Simulation summary

Crystal  Symmetry  System  Theory  Remark  Result
HfNb2Mo  P4/mmm  strained +4.5% in shear between [001] and [100]  r2SCAN  -  D(E) averaged from about 0.2 eV below to about 0.2 eV above E_F 1.131 states/eV per atom; mean Fermi speed 4.381 10⁵ m/s; strain energy 2.806 meV per atom; τ_shear 1.396 GPa
CuCdScS3  Cm  -  HISS  -  calculated electronic band gap 3.06 eV
AgHgPO4  Pc  -  SevenNet-l3i5+D3(BJ) (machine-learned potential)  doubtful: it relaxed to a cell whose proportions differ from the given one's by over 8%  volume per atom 15.1 Å3/atom
ordered CdS0.75Se0.25  Pmm2  -  r2SCAN  -  lowest zone-center optical phonon frequency (negative if imaginary) 41.07 cm^-1; mean electronic dielectric constant ε_∞ 5.758
MgZn3Se2STe  Cm  -  PBEsol  doubtful  mean electronic dielectric constant ε_∞ 6.881; mean long-wavelength refractive index 2.623
Hg2Zn6S5Se3  P3m1  -  PBEsol  -  bulk modulus 67 GPa
Ta4NbV2  Cmmm  -  HSE06  -  transverse sound velocity v_t of the polycrystalline aggregate 2.288 km s⁻¹; elastic-constant Debye temperature T_D 299.0 K
Al2TaC3  P-3m1  biaxially strained by +2% in the (10-10) plane  HSE06  -  D(E) averaged from about 0.2 eV below to about 0.2 eV above E_F 0.213 states/eV per atom; strain energy 11.07 meV per atom; average in-plane stress (tensile positive) 8.723 GPa
PtAuAg2  P4mm  -  r2SCAN  -  basal-plane ρλ 8.284 10⁻¹⁶ Ω m²; product of resistivity and electron mean free path along the c direction 12.67 10⁻¹⁶ Ω m²
AgHS  Aem2  biaxially strained by -0.75% in the (100) plane  GW (G0W0@PBEsol)  -  calculated minimum direct band gap 3.660 eV
ZrAuZn4  P6/mmm  -  SCAN+rVV10  -  D(E) averaged from about 0.2 eV below to about 0.2 eV above E_F 0.357 states/eV per atom
ScCu3AuSn  R3m  -  PBEsol  -  volume per atom 15.6 Å3/atom
Ca2LaAgF8  I4/mmm  -  PBEsol  -  G_VRH 30.04 GPa; polycrystalline Young's modulus (Hill) 80.17 GPa; elastic stiffness constant C11 125.8 GPa; elastic stiffness constant C12 49.60 GPa; elastic stiffness constant C13 57.28 GPa
TiGa  Pnma  -  r2SCAN  -  density 6.235 g/cc; average nearest-neighbor distance ⟨d_NN⟩ 2.645 Å; cell parameter a 5.241 Å; unit-cell parameter b 4.476 Å; unit-cell edge length c 5.340 Å; smallest separation between any gallium atom and another atom 2.645 Å
ordered Ga0.5Al0.5P  R-3m  biaxially strained by +2% in the (0001) plane  LDA  -  volume per atom 20.9 Å3/atom
CuAg2SnSe4  I-4  -  PET-OMat-S (machine-learned potential)  -  lowest zone-center optical phonon frequency (negative if imaginary) 38.80 cm^-1